G0W0 with spin-orbit coupling gives AgIn4GaSe8 (No. 111) a calculated energy gap of 1.47 eV.
r2SCAN meta-GGA predicts that the (001) facet of NpRuGa2 (No. 11) has a work function φ of 3.20 eV.
r2SCAN meta-GGA predicts that a dilute Hf solute in A15 Nb3Ge (Pm-3n) has a solution energy of Hf on the Nb site of 0.25 eV, a heat of solution of hafnium on the niobium sublattice at the solubility limit of 0.80 eV and a relaxation volume of Hf on the Nb site of 3.5 Å3.
r2SCAN meta-GGA gives Co3Ga2 (No. 123) an atomic volume of 11.6 Å³ per atom.
r²SCAN+rVV10 gives CsHg2Br5 (P21/m) a total magnetic moment per atom of 0.00 μB per atom.
r²SCAN+rVV10 predicts that Ta6Mo5Os (Immm) has a density of 14.84 g/cm3, an energy above the lowest-energy combination of other phases of -4 meV atom⁻¹, a crystal binding energy relative to isolated atoms of 7.68 eV/atom and a density of states at the Fermi level of 0.50 per eV per atom.
r2SCAN meta-GGA predicts that Sc2Fe3Ru (No. 194) has an E_form of -0.26 eV/atom.
r²SCAN+rVV10 predicts that Li2InAlTe4 (C2) has a total magnetic moment per atom of 0.00 μB per atom.
r²SCAN+rVV10 predicts that the (201) surface of La5Pb2Sn2 (Cmce) has a surface formation energy of 1.04 J m⁻².
r2SCAN meta-GGA gives WMnPt6 (No. 123) a total magnetic moment per atom of 0.49 μB per atom.
B3LYP predicts that Au32TeS15 (No. 215) has a calculated energy gap of 3.21 eV.
r²SCAN+U predicts that Ni7SnGe12O32 (Cm) (remark: the magnetic order is undecided) has a maximum on-site magnetic moment of 1.70 μ_B, a saturation magnetization of 0.04 T and a magnetic energy difference ΔE = E_other − EFM (lowest-energy other order) of -1 meV per magnetic atom.